Simulation summary

When In on Si's site in β-Si3N4 (P63/m) (charge -1, no free-carrier scattering, 1e20 defects/cm³, averaged over directions) is calculated with HSE06 (partly with r2SCAN force constants) + T-matrix and Boltzmann transport (remark: the same calculation in r2SCAN missed its lab check on dopants that give free carriers; may not be converged in the phonon mesh; this method makes the pure crystal's conductivity far too high), the LTC at 300 K with the defect modelled solely by its mass difference ΔM is 87.6 W/(m·K).
We ran r2SCAN with spin–orbit coupling on YMo6Se8 (R-3) (r2SCAN structure) and found that its vF (Fermi-surface average) is 1.53 ×10⁵ m/s.
We ran r2SCAN+rVV10 on rock salt GaN with In on 8.33% of the cation sites (stress-free, one quasi-random Ga44In4N48 cell) (remark: not checked against measurements) and found that its cell length a is 4.252 Å.
We ran r2SCAN meta-GGA on H interstitial in amorphous In-Ga-Zn-O (In:Ga:Zn = 1:3:6) (model 8 (154 atoms/cell)) (remark: a learned potential made the glass; not checked against measurements; the RPA puts such levels lower in energy) and found that its (+1/-1) transition level below the conduction band minimum (most stable site for each charge state, hydride only for charge -1) is -0.85 eV and its (+1/-1) charge transition level below the conduction band minimum, between the most stable site of each charge state is -0.80 eV.
When N on O's site next to Si on In's site in bixbyite In2O3 (Ia-3) (charge +1, spin 1/2, on the In site with 6 O at a mean 2.19 Å, about C1 symmetry, nucleus: In with 1 N at 2.12 Å and 4 O at 2.17 to 2.22 Å, 2.12 Å from the atom with the most spin) is calculated with r2SCAN on HSE06 geometries (remark: this charge is never the stable one), the net unpaired spin inside the atomic Voronoi polyhedron is -0.006 electrons.
When vanadium at the In position in indium gallium zinc oxide (R3m, rhombohedral) (ordered structure, +2 charge state, defect concentration 1×10²⁰ cm⁻³, electron-phonon scattering neglected) is calculated with r2SCAN + T-matrix and Boltzmann transport (remark: this method missed its lab check on dopants that give free carriers; the defect's scattering is probably a little low; the change in the bonds probably reaches beyond the atoms calculated; the real, disordered material conducts heat much less well), the mode-averaged phonon-defect scattering rate at 0.5 THz with only the interatomic force constants (IFCs) perturbed is 0.065 ns⁻¹, the mode-averaged phonon-defect scattering rate at 1 THz with only the interatomic force constants (IFCs) perturbed is 0.86 ns⁻¹, the mode-averaged phonon-defect scattering rate at 1.5 THz with only the interatomic force constants (IFCs) perturbed is 5.0 ns⁻¹, the mode-averaged phonon-defect scattering rate at 2 THz with only the interatomic force constants (IFCs) perturbed is 18 ns⁻¹, the mode-averaged phonon-defect scattering rate at 3 THz with only the interatomic force constants (IFCs) perturbed is 95 ns⁻¹ and the mode-averaged phonon-defect scattering rate at 4 THz with only the interatomic force constants (IFCs) perturbed is 96 ns⁻¹.
When the vacancy (VAl) in aluminum (Fm-3m, cubic) is calculated with RPBE (remark: the same calculation in r2SCAN missed its lab check on diffusion in compounds, but not in pure metals), the activation energy for migration is 0.61 eV and the sum of the defect formation and migration energies is 1.26 eV.
When Ru(CH3C(CH2)CC(CH2)CH3)(EtCp) adsorbed on Ru(10-11) is calculated with rev-vdW-DF2 (remark: this method missed its lab check; some starts fell apart, so it may be short-lived), the ΔEf (vs. Ru(s), CH4(g), H2(g)) is 9.91 eV.
We ran LAK on r2SCAN geometries on an O atom (bonded to 1 Ga and 2 Zn; 3.83 Å from the defect) at interstitial H (charge +1; as a hydroxyl; nearest metals Ga at 2.4 Å, Ga at 2.6 Å, Zn at 2.6 Å, Zn at 2.6 Å and Zn at 2.6 Å) in amorphous GaZnO_x (Ga/Zn = 1/1) (remark: such values missed their lab check; a learned potential made the glass; includes a lasting rearrangement of the glass; the sign means little, as η is near 1) and found that its C_Q (e²qQ/h) of ¹⁷O is 4.35 MHz.
We ran LAK + Landauer transport on substitutional W on Si sites at the Σ11 (113)[1-10] STGB in fluorite CoSi2 (solute coverage 1.07 atoms/nm²) (remark: the same calculation in r2SCAN missed its lab check on pure metals' clean boundaries; may not be converged) and found that its added area-specific resistance vs. the undoped boundary is 0.77 fΩ m², its specific resistance is 2.84 fΩ m², its ⟨R⟩, average electron reflection probability is 69.2 % and its Landauer conductance per unit cross-sectional area is 0.2442 ×10¹⁵ S/m².
When the surface reaction SiH(CH3)3_ads → SiH(CH3)2_ads + CH3_ads over Mo(110) is calculated with RPBE//rev-vdW-DF2 (remark: it probably has a faster way to split; the reactant is unbound in this method, so this means little), the forward activation barrier from the adsorbed reactant is 1.19 eV.
We ran HSE06 on r2SCAN geometries on the 12 In atoms in amorphous phase of In-Ga-Zn-O with 1:3:2 cation stoichiometry (quenched sample no. 1, free of defects) (remark: such values missed their lab check, which had only other elements; a learned potential made the glass) and found that its all-site mean magnitude of C_Q (e²qQ/h) for ¹¹⁵In is 265 MHz, its magnitude of the ¹¹⁵In quadrupole coupling constant C_Q averaged over the 8 atoms with 5 O nearest neighbors is 274 MHz and its magnitude of the ¹¹⁵In quadrupole coupling constant C_Q averaged over the 3 atoms with 6 O nearest neighbors is 230 MHz.
We ran r2SCAN+rVV10//rev-vdW-DF2 on TiP-type hafnium phosphide (P6_3/mmc, hexagonal) (remark: not checked against measurements) and found that its harmonic Gibbs free energy of formation at 200 °C from solid Hf and black phosphorus is -1.430 eV atom⁻¹, its harmonic Gibbs free energy of formation at 300 °C from solid Hf and black phosphorus is -1.425 eV atom⁻¹ and its harmonic Gibbs free energy of formation at 400 °C from solid Hf and black phosphorus is -1.419 eV atom⁻¹.
When Sn at the Hf position adjacent to a N interstitial (Sn(Hf)–N(i)) in monoclinic hafnia (charge +1, C1 symmetry, atom: the defect's N, with 2 O and 2 Hf as neighbours) is calculated with r2SCAN meta-GGA, the largest wavenumber from the one-atom partial Hessian (rest of the lattice frozen) is 721 cm^-1, the Einstein-oscillator wavenumber ν̃_E for one atom vibrating along its second-stiffest axis in an otherwise rigid lattice is 585 cm^-1 and the Einstein wavenumber along the softest principal axis (all other atoms fixed) is 509 cm^-1.
We ran ωB97M(2)//PBE0-D3(BJ) on the gas-phase reaction WOCl4(NH2Me) → WOCl4 + MeNH2 (remark: this method missed its lab check) and found that its enthalpy of bond dissociation at 298 K is 111.2 kJ mol⁻¹.
When an In atom (bonded to 7 O; 3.66 Å from the defect) at an O vacancy holding one H (charge +1; as H on metal; the missing O was bonded to 3 In and 1 Zn; nearest metals In at 1.9 Å, In at 2.2 Å, In at 2.3 Å, Ga at 3.5 Å and Zn at 3.5 Å) in amorphous phase of In-Ga-Zn-O with 2:1:1 cation stoichiometry is calculated with r2SCAN meta-GGA (remark: such values missed their lab check, which had only other elements; a learned potential made the glass; includes a lasting rearrangement of the glass), the QCC C_Q for In-115 is -103 MHz and the quadrupolar asymmetry is 0.75.